Computed values

r2SCAN predicts that a Pb atom occupying an Ag lattice site (10-fold site) in CaAg6Ga4 (#187) (site fraction 1/18) has a substitutional energy of 0.52 eV. r2SCAN+D3(BJ) gives a sheet of H2Cd2O3 (#164) (number of layers: 2) an electron affinity of 2.56 eV. WC predicts that a (1 0 0)-oriented surface of Na3GaI4 (#139) (12.8 Å thick film) has an electron affinity of 2.26 eV. HSE06 gives a neutral Lu interstitial in Lu4Rh7Ge6 (Im-3m) (34-atom cell) a density of states within about 0.4 eV of the Fermi energy of 0.261 states/eV per atom. optB86b-vdW gives Ag substituting for Cu (site 1 of 2) in Cu3Si (Pmmn) (1 in 24) (remark: doubtful: it includes the strain energy of another functional's geometry) a substitutional energy of 0.67 eV. PET-OMat-S (machine-learned potential) predicts that a neutral Ni vacancy (3-fold site) in HfTi2Ni2Si3 (Pm) (32-atom cell, from the pure elements) has an energy of formation of 1.20 eV. r2SCAN gives Nd2CN2O2 (P-3m1) a V/N of 15.4 Å^3/atom. HISS+SOC gives a sheet of HfSSe (#8) (number of layers: 2) a calculated band gap E_g of 1.68 eV. r2SCAN predicts that a (0 1 0)-oriented surface of ZrMnGe (#62) (3.7 Å thick film) has a magnetic moment per atom of 0.99 μB per atom. HSE06 predicts that a Rb atom occupying a Cs lattice site (14-fold site) in Cs3PtH5 (#127) (site fraction 1/12) has a calculated widest gap in the density of states around E_F of 3.136 eV and a calculated energy gap between occupied and unoccupied states of 3.136 eV. MS0 predicts that a neutral P interstitial in In6AlP5Sb2 (P1) (28-atom cell, from the pure elements) (remark: doubtful: it includes the strain energy of another functional's geometry) has an energy of formation of 2.37 eV. HSE06 gives a Bi atom occupying a Se lattice site in BaAg2SiSe2Te2 (#5) (site fraction 1/8) a calculated widest gap in the density of states around E_F of 0.779 eV and a calculated energy gap between occupied and unoccupied states of 0.000 eV. PBEsol predicts that a W atom occupying a Nb lattice site (8-fold site) in TaNb6Ru7 (#2) (site fraction 1/12) has a substitutional energy of 1.01 eV. r2SCAN predicts that Pd20Te7 (R-3) has a density of states within about 0.4 eV of the Fermi energy of 0.432 states/eV per atom. Stillinger-Weber (force field) gives Cd3HgS2SeTe (Amm2) an arithmetic mean of the Voigt and Reuss shear moduli of 27.51 GPa, a VRH Young's modulus of 70.54 GPa, a maximum zone-centre phonon frequency ω_max of the modelled cell of 357.6 cm⁻¹, an E_mix (ref. Cd4S2SeTe and Hg4S2SeTe, both Amm2) of 10.77 meV/atom, an isotropic Poisson ratio (VRH) of 0.282 and an isotropic aggregate V_P of 3.871 km s⁻¹. MACE-MPA-0 (machine-learned potential) gives an Y atom occupying a vanadium lattice site in CsCl-type VRu (site fraction 1/16) a substitutional energy of 0.55 eV.